First-principles data

AlCo2Ga3 (Pn-3m)
functional: HSE06
remark: doubtful: it includes the strain energy of another functional's geometry
energy of mixing from CoAl2 and CoGa2 in the Fm-3m structure: -3.871 meV/atom